First-principles data

Within HSE06, a magnesium–silicon defect pair (Mg_Zn–Si_Ga) in monoclinic ZnGaInO4 in P2/m, No. 10 (chemically ordered alloy) is found to have a total magnetization for charge state q = +1 of 0 μB. Within r2SCAN+rVV10 with HSE06 band edges, the tellurium vacancy in monoclinic ordered MgTe0.5Se0.5 in Cm, No. 8 (2a site at x = 0.67, y = 0, z = 0.53, growth conditions giving the lowest defect formation energy) (remark: further charges may be stable) is found to have a defect formation energy ΔH_D,q (q = +2, E_F = E_V) of -1.04 eV, a defect formation energy ΔH_D,q (q = +1, E_F = E_V) of 0.49 eV, a defect formation energy ΔH_D,q (q = 0, E_F = E_V) of 1.96 eV, a defect formation energy ΔH_D,q (q = -1, E_F = E_V) of 4.82 eV and a defect formation energy ΔH_D,q (q = -2, E_F = E_V) of 8.34 eV. Within r2SCAN, the (001) surface of YRh4ZnIn2 in P4/mmm (ending in half a plane of Rh over ZnIn and, on the other side, ending in half a plane of Rh over YIn) is found to have a mean specific surface energy of 1.88 J/m^2 and a half the trace of the mean surface stress tensor (tensile positive) of 0.4 N/m. The calcium vacancy in monoclinic ordered Ca3BiAs0.5P0.5 in P21/c, No. 14 (crystallographic site 4e, x/a = 0.36, y/b = 0.2, z/c = 0.05) was studied in r2SCAN+rVV10 with HSE06 band edges, where its number of unpaired electrons (q = +3) equals 1, its number of unpaired electrons (q = +2) equals 0.00, its number of unpaired electrons (q = -1) equals 1 and its number of unpaired electrons (q = -2) equals 0.00. Within HSE06, the oxygen vacancy in rhombohedral PtZnSr3O6 in R-3c, No. 167 (remark: further charges may be stable) is found to have a transition level ε(+/2+) measured from the VBM of 0.33 eV, a transition level ε(+/2+) measured down from the CBM of 4.06 eV, a transition level ε(0/+) measured from the VBM of 1.30 eV and a transition level ε(0/+) measured down from the CBM of 3.09 eV. The (001) surface of HfZrO4 in P21 (ending in O over O and Hf, from the bulk band edges) was studied in HSE06, where its IP equals 8.70 eV. Within r2SCAN, In in dilute solid solution in orthorhombic YbLiSb in Pnma, No. 62 (remark: it replaces Sb) is found to have an enthalpy of dissolution per solute atom at saturation of -0.01 eV and a relaxation volume ΔV_rel of 3.9 Å³ per solute atom. A lithium atom occupying a calcium lattice site in rhombohedral Ca3SiO5 (Wyck. 9b, frac. coords. 0.18 0.82 0.55) was studied in r2SCAN with HSE06 band edges (remark: further charges may be stable; The perfect crystal gains by a distortion that a defect or a carrier set off in another calculation, so it is probably unstable at 0 K, and these numbers are for the undistorted form), where its emission FWHM at room temperature for electron capture in charge state 0 equals 0.69 eV. Sb vacancy in IrSbS in Pbca was studied in r2SCAN with HSE06 band edges (remark: further charges may be stable), where its transition level ε(-/0) measured from the VBM equals 1.11 eV, its transition level ε(-/0) measured down from the CBM equals 0.97 eV, its transition level ε(2-/-) measured from the VBM equals 1.52 eV and its transition level ε(2-/-) measured down from the CBM equals 0.56 eV. Within PBE0, Al on Zr's site next to Mg on Zr's site in monoclinic ZrO2 in P21/c (remark: the host may rearrange around Al_Zr–Mg_Zr(+2); the host may rearrange around Al_Zr(+1); the host may rearrange around Mg_Zr(+1)) is found to have an association energy (Al_Zr⁺ + Mg_Zr⁺ → (Al_Zr-Mg_Zr)²⁺, > 0 is attractive) of 0.86 eV. Electron self-trapping in tetragonal ordered CdTe0.5Se0.25S0.25 in I-42m, No. 121 was studied in r2SCAN+rVV10 (remark: no self-trapped carrier was found), where its trapping energy equals 0.00 eV. the (101) orthorhombic Ca2Si surface in Pnma, No. 62 (outermost layer CaSi, subsurface Ca) was studied in r2SCAN, where its specific surface energy equals 0.89 J/m^2.